{"formula": "hexagonal TaFeGe", "sg": "P6_3mc", "xc": "HSEsol", "density of states within about 0.2 eV of the Fermi level [states/eV per atom]": 0.303, "spin polarisation near the Fermi level [%]": -18.23, "largest spin moment on one atom [μB]": 2.434}
{"formula": "orthorhombic ScZr2Co", "sg": "Pnma", "case": "(001) surface plane, 8.5 Å film", "xc": "PBEsol", "density of states within about 0.2 eV of the Fermi level [states/eV per atom]": 1.447}
{"formula": "Ba3Sr2Pd", "sg": "Immm", "case": "(100) surface, 8.7 Å film", "xc": "LDA", "density of states within about 0.2 eV of the Fermi level [states/eV per atom]": 1.005}
{"formula": "monoclinic Sr3NiAg", "sg": "C2/m", "xc": "SCAN+rVV10", "density of states within about 0.2 eV of the Fermi level [states/eV per atom]": 0.788}
{"formula": "tetragonal Ca4Mg", "sg": "I4/m", "case": "(001) surface plane, 10.0 Å film", "xc": "r2SCAN", "density of states within about 0.2 eV of the Fermi level [states/eV per atom]": 1.104}
{"formula": "AlB2-type USi2", "xc": "HSE06", "remark": "doubtful: the cells may be in different spin or electronic states, so their differences needn't come from the stated change", "density of states within about 0.2 eV of the Fermi level [states/eV per atom]": 0.427, "spin polarisation near the Fermi level [%]": -19.26, "largest spin moment on one atom [μB]": 2.079}
{"formula": "tetragonal ScZr4Co5", "sg": "P4/mmm", "xc": "LDA", "density of states within about 0.2 eV of the Fermi level [states/eV per atom]": 1.122, "largest spin moment on one atom [μB]": 0.002}
{"formula": "Sc2Te", "case": "(100)-oriented film, about 8 Å thick, with Hf for the outermost Sc", "xc": "PBEsol", "density of states within about 0.2 eV of the Fermi level [states/eV per atom]": 1.413}
{"formula": "tetragonal TaRuRhGe", "sg": "I-4m2", "xc": "PBEsol", "density of states within about 0.2 eV of the Fermi level [states/eV per atom]": 0.343, "mean Fermi velocity [10⁵ m/s]": 3.348, "shear modulus (Hill average) [GPa]": 54.64, "Young's modulus (Hill average) [GPa]": 153.1, "elastic constant C11 [GPa]": 291.5, "elastic constant C12 [GPa]": 268.1}
{"formula": "rhombohedral Co3Pt3Ni", "sg": "R3m", "case": "(11-20) surface plane, 5.3 Å film", "xc": "r2SCAN", "density of states within about 0.2 eV of the Fermi level [states/eV per atom]": 0.809, "spin polarisation near the Fermi level [%]": -48.27, "largest spin moment on one atom [μB]": 2.257}
{"formula": "LaAlGe2", "case": "(001)-oriented film, about 7 Å thick (on the ordered crystal's own axes)", "xc": "vdW-DF-cx", "density of states within about 0.2 eV of the Fermi level [states/eV per atom]": 0.356}
{"formula": "orthorhombic Pd3Sb2", "sg": "Ibam", "case": "(010) surface plane, 10.9 Å film", "xc": "HSE06", "density of states within about 0.2 eV of the Fermi level [states/eV per atom]": 0.352}
{"formula": "NpAsS", "sg": "P4/nmm", "case": "(100) surface, 7.6 Å film", "xc": "PBEsol+D3(BJ)", "density of states within about 0.2 eV of the Fermi level [states/eV per atom]": 2.003, "spin polarisation near the Fermi level [%]": 88.38, "largest spin moment on one atom [μB]": 3.360}
{"formula": "TlInSe", "case": "(100)-oriented film, about 11 Å thick (on the ordered crystal's own axes)", "xc": "LDA", "density of states within about 0.2 eV of the Fermi level [states/eV per atom]": 0.148}
{"formula": "tetragonal BaScAu", "sg": "P4/nmm", "case": "(100) surface plane, 9.6 Å film", "xc": "PBEsol", "density of states within about 0.2 eV of the Fermi level [states/eV per atom]": 1.507}
{"formula": "cubic TaNbMoCr", "sg": "F-43m", "case": "(110) surface plane, 4.4 Å film", "xc": "PBEsol", "density of states within about 0.2 eV of the Fermi level [states/eV per atom]": 1.506}
{"formula": "orthorhombic Zr3GeO", "sg": "Cmcm", "case": "(100) surface plane, 5.3 Å film", "xc": "r2SCAN", "density of states within about 0.2 eV of the Fermi level [states/eV per atom]": 0.548}
{"formula": "Ag3Cu2", "sg": "P4/nmm", "xc": "HSE06", "density of states within about 0.2 eV of the Fermi level [states/eV per atom]": 0.253}
{"formula": "orthorhombic YSc2Cu", "sg": "Cmcm", "case": "(110) surface plane, 8.5 Å film", "xc": "PBEsol", "density of states within about 0.2 eV of the Fermi level [states/eV per atom]": 1.425}
{"formula": "Ca2YGa6", "case": "(10-10)-oriented film, about 13 Å thick ({11-20} on the underlying hexagonal axes), with Cd for the outermost Ca", "xc": "PBEsol", "density of states within about 0.2 eV of the Fermi level [states/eV per atom]": 0.532}
{"formula": "tetragonal FeAuZn", "sg": "P4/nmm", "case": "(110) surface plane, 8.3 Å film", "xc": "WC", "density of states within about 0.2 eV of the Fermi level [states/eV per atom]": 0.675, "spin polarisation near the Fermi level [%]": -43.62, "largest spin moment on one atom [μB]": 2.503}
{"formula": "monoclinic Ag2In5Sn", "sg": "Cm", "case": "(010) surface plane, 6.4 Å film", "xc": "HSEsol", "remark": "doubtful", "density of states within about 0.2 eV of the Fermi level [states/eV per atom]": 0.269}
{"formula": "hexagonal TiCoGe", "sg": "P6_3mc", "xc": "HSE06", "density of states within about 0.2 eV of the Fermi level [states/eV per atom]": 0.611}
{"formula": "tetragonal MnCo4Ni4", "sg": "I4/mmm", "case": "(100) surface plane, 3.7 Å film", "xc": "r2SCAN", "density of states within about 0.2 eV of the Fermi level [states/eV per atom]": 1.011, "spin polarisation near the Fermi level [%]": -70.98, "largest spin moment on one atom [μB]": 3.614}
{"formula": "orthorhombic Pd6CuAl2", "sg": "Fmmm", "case": "(001) surface plane, 6.1 Å film", "xc": "HSE03", "density of states within about 0.2 eV of the Fermi level [states/eV per atom]": 0.333}
{"formula": "orthorhombic Y2CuTe", "sg": "Cmcm", "xc": "PBEsol", "density of states within about 0.2 eV of the Fermi level [states/eV per atom]": 0.620, "shear modulus (Hill average) [GPa]": 33.41, "Young's modulus (Hill average) [GPa]": 86.38, "Poisson's ratio (Hill average)": 0.293, "longitudinal speed of sound in a polycrystal [km/s]": 4.270, "transverse speed of sound in a polycrystal [km/s]": 2.311}
{"formula": "hexagonal Ni3GaTe2", "sg": "P6_3/mmc", "case": "freestanding sheet, 4 layers", "xc": "LDA", "density of states within about 0.2 eV of the Fermi level [states/eV per atom]": 0.641}
{"formula": "rhombohedral SrIrNiZn", "sg": "R3m", "xc": "HSE06", "density of states within about 0.2 eV of the Fermi level [states/eV per atom]": 0.380, "mean Fermi velocity [10⁵ m/s]": 5.552}
{"formula": "tetragonal Ni5Cu", "sg": "P4/mmm", "case": "(101) surface plane, 7.2 Å film", "xc": "HSE06", "density of states within about 0.2 eV of the Fermi level [states/eV per atom]": 0.310, "spin polarisation near the Fermi level [%]": -23.34, "largest spin moment on one atom [μB]": 1.100}
{"formula": "tetragonal AuCu4", "sg": "I4/m", "case": "(110) surface plane, 16.5 Å film", "xc": "LDA", "density of states within about 0.2 eV of the Fermi level [states/eV per atom]": 0.290}
{"formula": "tetragonal MnCoZn2", "sg": "I4/mmm", "case": "(100) surface plane, 5.5 Å film", "xc": "LDA", "density of states within about 0.2 eV of the Fermi level [states/eV per atom]": 0.693, "spin polarisation near the Fermi level [%]": -40.28, "largest spin moment on one atom [μB]": 3.680}
{"formula": "Rh3Ni4", "sg": "I4/mmm", "case": "(001) surface, 12.2 Å film", "xc": "PBEsol", "density of states within about 0.2 eV of the Fermi level [states/eV per atom]": 1.776, "spin polarisation near the Fermi level [%]": -28.21, "largest spin moment on one atom [μB]": 0.747}